Calculated properties

PBEsol run on cubic Mn3Ga (space group Fm-3m), +1% biaxial strain in the (111) plane finished: energy relative to the unstrained cell = 2.413 meV/atom, mean in-plane stress, positive in tension = 3.551 GPa
PBEsol run on rock salt RbF, +2% uniaxial strain along [001], other dimensions held finished: energy relative to the unstrained cell = 1.082 meV/atom, uniaxial stress, positive in tension = 1.060 GPa
GFN1-xTB (tight binding) run on BeTe (space group F-43m, no. 216), +0.8% biaxial strain in the (111) plane finished: energy relative to the unstrained cell = 1.792 meV/atom, mean in-plane stress, positive in tension = 1.644 GPa
SevenNet-l3i5 (machine-learned potential) run on Mn₅Fe₂Ni₇ (space group P4/mmm, no. 123), +2.4% biaxial strain in the (001) plane finished: energy relative to the unstrained cell = 6.023 meV/atom, mean in-plane stress, positive in tension = 3.470 GPa
PBEsol run on YRu₃Si₂ (space group P6/mmm, no. 191), -1% biaxial strain in the (10-10) plane finished: energy relative to the unstrained cell = 3.155 meV/atom, mean in-plane stress, positive in tension = -3.380 GPa
MACE-MPA-0 (machine-learned potential) run on Ni5AgIn9 (space group P31m), +2% biaxial strain in the (0001) plane finished: energy relative to the unstrained cell = 7.098 meV/atom, mean in-plane stress, positive in tension = 2.887 GPa
PET-OMat-S (machine-learned potential) run on Cd4ZnHgSe5Te (space group Cm), -3% uniaxial strain along [001] finished: energy relative to the unstrained cell = 3.216 meV/atom, uniaxial stress, positive in tension = -1.121 GPa
r2SCAN+D3(BJ) run on W₃S₂Se₂Te₂ (space group P3m1, no. 156), -2% biaxial strain in the (0001) plane finished: energy relative to the unstrained cell = 13.25 meV/atom, mean in-plane stress, positive in tension = -4.989 GPa
MACE-MPA-0 (machine-learned potential) run on alpha-GeTe (space group R3m, no. 160), +1.5% shear strain between [1-100] and [11-20] finished: energy relative to the unstrained cell = 0.525 meV/atom, shear stress = 0.393 GPa
PET-OMat-S (machine-learned potential) run on Hf₂PtNiSi₄ (space group Pm, no. 6), +1.5% biaxial strain in the (001) plane finished: energy relative to the unstrained cell = 4.677 meV/atom, mean in-plane stress, positive in tension = 3.166 GPa
rev-vdW-DF2 run on Bi3SbSeTe5 (space group Pm), +1% biaxial strain in the (001) plane finished: energy relative to the unstrained cell = 1.256 meV/atom, mean in-plane stress, positive in tension = 0.600 GPa
PBEsol run on SnMg₂F₆ (space group P-62m, no. 189), -0.5% uniaxial strain along [0001] finished: energy relative to the unstrained cell = 0.169 meV/atom, uniaxial stress, positive in tension = -0.412 GPa
MACE-MPA-0 (machine-learned potential) run on chalcopyrite CuAlSe₂, +3% biaxial strain in the (100) plane finished: energy relative to the unstrained cell = 8.755 meV/atom, mean in-plane stress, positive in tension = 2.010 GPa
PBEsol run on ordered Hg₀.₅Zn₀.₅S₀.₅Se₀.₅ (space group R3m, no. 160), +1.5% biaxial strain in the (0001) plane finished: energy relative to the unstrained cell = 2.881 meV/atom, mean in-plane stress, positive in tension = 1.345 GPa
PET-OMAD-S (machine-learned potential) run on WRu₃ (space group Imm2, no. 44), -4.5% uniaxial strain along [001] finished: energy relative to the unstrained cell = 35.85 meV/atom, uniaxial stress, positive in tension = -19.17 GPa
MACE-MPA-0 (machine-learned potential) run on Ta₅VCr₂ (space group I4/mmm, no. 139), +1.5% biaxial strain in the (110) plane finished: energy relative to the unstrained cell = 7.420 meV/atom, mean in-plane stress, positive in tension = 4.830 GPa
PET-MAD-S 1.6 (machine-learned potential) run on RbCl₂ (space group I4/mmm, no. 139), +3% biaxial strain in the (110) plane, other dimensions held finished: energy relative to the unstrained cell = 5.601 meV/atom, mean in-plane stress, positive in tension = 0.782 GPa
PET-OMat-S (machine-learned potential) run on Sc₃SiS₂ (space group Immm, no. 71), +1% biaxial strain in the (001) plane finished: energy relative to the unstrained cell = 2.082 meV/atom, mean in-plane stress, positive in tension = 1.750 GPa
EAM (force field) run on Pd2Co3Pt2Ni (space group I-4m2), -0.75% biaxial strain in the (100) plane finished: energy relative to the unstrained cell = 0.916 meV/atom, mean in-plane stress, positive in tension = -1.534 GPa
PET-OMat-S+D3(BJ) (machine-learned potential) run on Cd₃Hg₂ZnTe₆ (space group P3m1, no. 156), +0.8% biaxial strain in the (0001) plane finished: energy relative to the unstrained cell = 0.887 meV/atom, mean in-plane stress, positive in tension = 0.527 GPa
PBEsol run on Ag₂SnSe₃ (space group Cmc2₁, no. 36), -4.5% biaxial strain in the (001) plane, other dimensions held finished: energy relative to the unstrained cell = 39.69 meV/atom, mean in-plane stress, positive in tension = -5.215 GPa
PET-OMat-S (machine-learned potential) run on TiW₂Mo₄Al (space group R3m, no. 160), -2% uniaxial strain along [0001] finished: energy relative to the unstrained cell = 4.982 meV/atom, uniaxial stress, positive in tension = -5.229 GPa
PBEsol+D3(BJ) run on Sb₂Se₂Te (space group R3m, no. 160), +2.4% shear strain between [11-20] and [0001] finished: energy relative to the unstrained cell = 2.441 meV/atom, shear stress = 1.176 GPa
PBEsol run on Cu₂CdSiSe₂Te₂ (space group Fmm2, no. 42), -2.25% biaxial strain in the (100) plane finished: energy relative to the unstrained cell = 8.577 meV/atom, mean in-plane stress, positive in tension = -2.330 GPa
GFN1-xTB (tight binding) run on Bi₂Te₃ (space group P-3m1, no. 164), -1% biaxial strain in the (0001) plane finished: energy relative to the unstrained cell = 0.952 meV/atom, mean in-plane stress, positive in tension = -0.528 GPa
rVV10 run on C₂H₆N₁₀S₂ (space group P-1, no. 2), +1% biaxial strain in the (001) plane finished: energy relative to the unstrained cell = 0.304 meV/atom, mean in-plane stress, positive in tension = 0.445 GPa
PBEsol run on CoNiIn₁₂ (space group I4/mmm, no. 139), +1.5% biaxial strain in the (110) plane (remark: doubtful) finished: energy relative to the unstrained cell = 2.474 meV/atom
SCAN run on Mg2ZrPbO6 (space group R3), +3% biaxial strain in the (0001) plane finished: energy relative to the unstrained cell = 20.14 meV/atom, mean in-plane stress, positive in tension = 9.119 GPa
r²SCAN run on inverse Heusler Mn2CoAl (space group F-43m), +1.8% shear strain between [110] and [001] (remark: doubtful) finished: energy relative to the unstrained cell = 1.510 meV/atom, shear stress = 2.043 GPa
Stillinger-Weber (force field) run on Cd2Zn4S2TeSe3 (space group Cm), -1% uniaxial strain along [001] finished: energy relative to the unstrained cell = 0.733 meV/atom, uniaxial stress, positive in tension = -0.974 GPa
CHGNet 0.3.0 (machine-learned potential) run on V₂MoO₆ (space group P-31m, no. 162), +3.6% biaxial strain in the (0001) plane, other dimensions held finished: energy relative to the unstrained cell = 20.83 meV/atom, mean in-plane stress, positive in tension = 13.76 GPa
r²SCAN run on Cs2KGaF6 (space group Fm-3m), +3% uniaxial strain along [001], other dimensions held finished: energy relative to the unstrained cell = 2.488 meV/atom, uniaxial stress, positive in tension = 1.961 GPa